First-principles data

[PBEsol ΔSCF on r2SCAN geometries] MIM structure with a monoclinic HfO₂(010) dielectric, TiN(001) electrodes and 7.5 × 10¹⁴ cm⁻² of excess O, Ti atom (bonded to 1 F at 1.98 Å and 5 N at 1.99 to 2.13 Å; bonded to the added F; 0.4 Å into the electrode from the electrode's outer plane) at F on O's site (1.6 Å into the monoclinic HfO2(010) from the electrode's outer plane) in a stack (remark: atoms' shifts narrowly missed their lab check; one small model of the interface): Ti 2p3/2 binding energy relative to the Fermi level, calibrated to one measured line = 455.90 eV, ΔEB(Ti 2p) relative to the electrode-interior average without the defect = 0.32 eV, titanium 2p chemical shift excluding final-state screening, referred to the average photoemission line inside the electrode when the defect is not present = 0.10 eV, contribution of final-state effects to the titanium 2p XPS shift from the mean peak position inside the electrode of the defect-free system = 0.22 eV
[r2SCAN on r2SCAN+rVV10 geometries] bare amorphous InGaZnO₄ substrate, reacted GaMe3 (split into C2H6Ga (on O) and CH3 (on Ga)), adsorbed at an areal density of 0.86/nm² (remark: one small patch, and a learned potential made the glass; other products may be lower): adsorption-induced vacuum level shift ΔE_vac (relative to the surface without adsorbate) = -0.68 eV
[ωB97M-V//ωB97X-D3(BJ)] gas-phase dissociation CF2=CFCH=CH2⁺ → C2F3 + C2H3⁺, parent molecule: 1,1,2-trifluoro-1,3-butadiene (remark: not checked against measurements): D(0 K) = 5.07 eV
[harmonic transition-state theory on RPBE//rev-vdW-DF2] the reaction CHC(O)CHCC(C)CC* + O* → CCC(C)CCHC(C)O* + OH* on Ru(10-11): log10 k_fwd (s⁻¹ per site, unit coverages) at 200 °C = -3.6, log10 k_fwd (s⁻¹ per site, unit coverages) at 300 °C = -0.7, log10 k_fwd (s⁻¹ per site, unit coverages) at 400 °C = 1.4, log10 of the reverse rate constant in s⁻¹ at 300 °C, per site at unit coverages = -1.0
[r2SCAN+rVV10] Al_W in free-standing monolayer 2H-WS₂ (remark: a lower bound, as the guest's own compounds aren't counted; not checked against measurements): E_form of the neutral defect, W-rich, Al reference: fcc bulk = 3.00 eV, E_form of the neutral defect, S-rich, Al reference: fcc bulk = 0.45 eV
[HSE06 on r2SCAN+rVV10 geometries] T-phase (P42/nmc) HfO₂ (110) film with 6 layers of metal ions and vacuum on both sides, orientation referred to a 3.6 Å × 3.6 Å × 5.2 Å cell, in-plane strain εxx = εyy = -3%, uncovered faces (remark: not checked against measurements; it may have no barrier to the lower form; only metastable; the k-mesh can miss a band edge): χ (bulk CBM, two-surface average) = 3.17 eV
[PBE0-D3(BJ)//ωB97X-D3(BJ)] the gas-phase ion-pair formation e⁻ + MoCp2(OH) → MoCp2⁺ + OH⁻ + e⁻ (remark: not checked against measurements): minimum energy thermochemically required for the reaction at 0 K = 7.24 eV
[binary-encounter-Bethe (BEB) theory on Hartree-Fock orbitals with an ωB97M-V threshold] gaseous GeMe2Cl2, name: dichlorodimethylgermane (remark: not checked against measurements): total electron-impact ionization cross section Q_ion(100 eV) = 14.2 Å², total electron-impact ionization cross section Q_ion(200 eV) = 11.0 Å², total electron-impact ionization cross section Q_ion(500 eV) = 6.32 Å², total electron-impact ionization cross section Q_ion(1000 eV) = 3.79 Å²
[PBEsol on r2SCAN geometries] bare Cu(111), one impact of a neutral 15 eV Ar atom, incident along the normal, aimed at a point 0.1 Å from the middle of the widest gap between the top atoms, on a line that passes 1.36 Å from Cu at the top and 1.47 Å from Cu at the top, slab at 0 K, at the moment of the greatest force on the projectile (remark: not checked against measurements; one trajectory, not a mean): PE vs. resting slab + distant projectile = 8.67 eV
[HSE06-D3(BJ)//r2SCAN+rVV10] a-Si₃N₄ slab terminated by NH₂ (4.3 nm⁻²) and NH (4.3 nm⁻²), reaction C5H9O2* + H* → tBuCOOH at a full inhibitor layer of pivalic acid (bound by tBuCOOH + NH2* → C5H9O2* + NH3; 3.4 per nm²), supercell area of 1.16 nm² (remark: r2SCAN+rVV10 missed its lab check on layers' densities and losses; its edge-sharing tetrahedra may be unusually reactive; one patch of a glass that a learned potential made; the slab has a lower form): heat of reaction at the DFT energy level (ΔE), to adsorbed products = 1.67 eV, reaction energy to the separated products = 3.92 eV, reaction energy for desorption of the gaseous product = 2.25 eV
[transition-state theory on r2SCAN+rVV10] TiN(100) (clean surface), bis(ethylcyclopentadienyl)ruthenium adsorbed on a full inhibitor layer of ethanol (bound by EtOH → C2H5O* + ½ H2; 6.7 per nm²), less one molecule per cell,, supercell area of 1.78 nm² (remark: not checked against measurements; its electronic state is in doubt; with estimated vibrations): Arrhenius activation energy of molecular desorption at 250 °C = 0.62 eV, log10 of the prefactor of molecular desorption in s⁻¹ at 250 °C = 18.2, log10 of the rate coefficient for molecular desorption in s⁻¹ at 150 °C = 10.8, log10 of the rate coefficient for molecular desorption in s⁻¹ at 250 °C = 12.2
[ωB97M-V//ωB97X-D3(BJ)] gas-phase dissociative attachment (e + Ni(CO)₃(PF₃) → PF₃⁻ + Ni(CO)₃) (remark: not checked against measurements): minimum energy thermochemically required for the reaction at 0 K = 1.44 eV
[r2SCAN on HSE06 geometries] zinc-blende SiGe [F-43m], Cu on Si's site, an ordered alloy, charge -2, spin 1/2, about Cs symmetry, nucleus: Cu with 4 Ge at 2.32 to 2.36 Å, part of the defect, 2.36 Å from the atom with the most spin: atomic spin population (Voronoi partitioning) = 0.204 electrons
[r²SCAN] polar orthorhombic ZrO₂ (space group Pca2_1) with 3.12% of the cations replaced by La and 3.12% by Ta, all stresses relaxed to zero, one SQS model Zr₃₀LaTaO₆₄, homogeneous (not domain-wall) switching with polar and spacer layers swapped (remark: not checked against measurements): energy offset of the reversed-polarization state from the starting state, without dopant migration = 0.3 meV per formula unit, switched charge density along c divided by two (Ps) = 50.4 μC/cm2
[harmonic transition-state theory on rev-vdW-DF2] dissociative splitting of N₂(ads) to 2 N(ads) over Si-terminated TaSi₂ (101̄2) (remark: this method missed its lab check on barriers): log10(kf/s⁻¹) at 200 °C = 2.3, log10(kf/s⁻¹) at 300 °C = 3.9, log10(kf/s⁻¹) at 400 °C = 5.1, log10 of the reaction probability per incident gas molecule at 300 °C = -8.5
[rev-vdW-DF2] atomic hydrogen incorporated interstitially just below the (111)-oriented Ir surface, 1.7 H/nm², most stable site at depth ≤ 2.15 Å (remark: this method missed its lab check on pure metals): H solution energy relative to half a gas-phase H₂ molecule (negative if exothermic) = 1.16 eV, energy with respect to surface-adsorbed H = 1.65 eV
[DLPNO-CCSD(T)/CBS//B3LYP-D4 plus ωB97M-V/SMD solvation with no outer waters and a literature proton hydration energy] the aqueous equilibrium [In(OH)(H2O)5]²⁺ ⇌ [In(OH)2(H2O)4]⁺ + H⁺ (remark: the same calculation in ωB97M-V/SMD missed its lab check; the method's mean absolute error on like measurements is 4.4 log units): pKa (25 °C) = 2.1
[B2GP-PLYP-D3(BJ)//ωB97X-D3(BJ)] the gas-phase dissociative electron attachment e⁻ + SrI → Sr + I⁻ (remark: not checked against measurements; the neutral has a lower form): minimum energy thermochemically required for the reaction at 0 K = 0.15 eV
[HSE] diamond cubic Si [Fd-3m], interstitial Mg, charge +2: distance between Mg and its 4 nearest Si neighbours = 2.49 Å, Mg–Si stretching force constant for the 4 nearest Si neighbors = 5.3 eV/Å², distance from Mg to each of its 5th through 10th closest Si neighbors = 2.77 Å, Mg–Si stretching force constant for the 5th to 10th nearest Si atoms = 2.1 eV/Å²
[ωB97M-V//ωB97X-D3(BJ)] the gas-phase dissociative ionization e⁻ + MoMeF2 → MoMeF + F⁺ + 2 e⁻ (remark: not checked against measurements): minimum energy thermochemically required for the reaction at 0 K = 22.89 eV
[transition-state theory on RPBE//r2SCAN+rVV10] clean AlAs(110), reaction Si (adatom) + Al (top layer) → Si (top layer) + Al (adatom) (an adatom's exchange into the top layer), 1.36 nm² cell (remark: not checked against measurements; a structure isn't fully relaxed): log10 of the rate constant in s⁻¹ at 400 °C = 4.9, log10 of the rate constant in s⁻¹ at 550 °C = 6.4, log10 of the rate constant in s⁻¹ at 700 °C = 7.4
[r2SCAN+rVV10] initially bare bixbyite In2O3(111), after replacing 3.4 O per nm² by S, cell area 1.78 nm²: shift of the vacuum level from the unmodified surface, relative to the potential deep in the slab = 0.63 eV
[PBE0-D3(BJ)//ωB97X-D3(BJ)] reactant complex of the gas-phase ligand exchange Ir(C2H4)2Cp + Al(CH3)3 → Ir(C2H4)2(CH3) + Al(CH3)2Cp, multiplicity: singlet (remark: not checked against measurements): enthalpy relative to the separated reactants at 298 K = -50.0 kJ/mol
[PBE0-D3(BJ)//ωB97X-D3(BJ)] gas-phase dissociative attachment (e + SiF(NH₂) → NH₂⁻ + SiF) (remark: not checked against measurements): minimum energy thermochemically required for the reaction at 0 K = 3.97 eV
[a mean-field microkinetic model on optB88-vdW//rev-vdW-DF2 (worse than guessing on published processes)] thermal ALD of RuAl on Al-terminated RuAl(100) from [RuCl2(CO)3]2, then Al(CH3)3, doses: 10 Pa for 2 s then 100 Pa for 10 s, with 5 s purges (remark: this model missed its lab check; growth from the precursor alone may be false; the model has no sink for the precursor's carbon, so any that stays limits growth; saturation is unsure, as dense layers rebuild the surface; no growth of RuAl, with solid C favoured; that may be false, as this functional puts deposition too far uphill): net Al growth per cycle at 100 °C = 0.00 atoms/nm², net Ru growth per cycle at 100 °C = 0.00 atoms/nm², net Al growth per cycle at 200 °C = 0.00 atoms/nm², net Ru growth per cycle at 200 °C = 0.00 atoms/nm², net Al growth per cycle at 300 °C = 0.00 atoms/nm², net Ru growth per cycle at 300 °C = 0.00 atoms/nm²
[r2SCAN+rVV10] ZrO₂:Y (monoclinic P21/c, Y = 6.25% of cations, compensating V_O = 1.56% of O sites, adjacent cation planes ⊥ polar-phase b filled sequentially with Y), supercell of Zr₃₀Y₂O₆₃, σij = 0 for all components: average effective coordination number of Y = 6.4, mean bond length at Y sites = 2.245 Å, average effective coordination number of Zr = 6.6, mean bond length at Zr sites = 2.140 Å, average effective coordination number of O = 3.4, mean bond length at O sites = 2.146 Å
[TASK on r2SCAN+rVV10 geometries] parallel-plate capacitor of wurtzite-type AlN(0001) with both Mo(110) plates grounded, tFE = 12 cation layers, Mo (bcc) strained to the FE, abrupt interfaces, single domain (remark: the same calculation in HSE06 missed its lab check): electron SBH at the interface on the tail side of the polarization vector = 3.02 eV, n-type Schottky barrier with polarisation pointing towards the interface = 3.72 eV, hole SBH at the interface on the tail side of the polarization vector = 2.99 eV, Φp (P pointing toward the interface) = 2.30 eV
[RPBE//rev-vdW-DF2] elementary step CH₃N(CH₂)CH₂* + * → CH₃N(CH)CH₂* + H* on Ni(111) (remark: not checked against measurements): reaction energy with each species adsorbed separately = -0.08 eV
[GGA-PBEsol] tetragonal polymorph of ZrO₂ (P42/nmc) with cerium replacing 25% of the host cations, relaxed lattice parameters and positions (zero stress), one Zr₂₄Ce₈O₆₄ SQS, no configurational averaging (remark: not checked against measurements): average high-frequency dielectric constant ε∞ = 6.20
[r2SCAN+rVV10] CF₃/NiAl(110) adsorption system with a bare substrate, molecular adsorption, coverage 1.08 nm⁻² (remark: this method missed its lab check; at best metastable, as a reacted form is lower in r2SCAN+rVV10): adsorbate binding energy Eb (more negative = stronger binding) = -1.49 eV
[r2SCAN+rVV10] free-standing wurtzite (P6_3mc) AlN(112̄0) slab with 5 cation layers, clean slab (remark: not checked against measurements): polar displacement at the film centre normalised to bulk, projected on the bulk polarisation direction = 103 %, magnitude of the cation off-centring relative to the anions, parallel to the surface, at the centre of the film = 0.604 Å, absolute out-of-plane polar displacement of the cations with respect to the anions at mid-film = 0.000 Å
[RPBE on rescaled r2SCAN geometries] cubic Nb [#229], free-standing (100) nanofilm (thickness 1.83 nm), thickness of 11 atomic planes: density of states at the Fermi level = 1.20 states/(eV atom)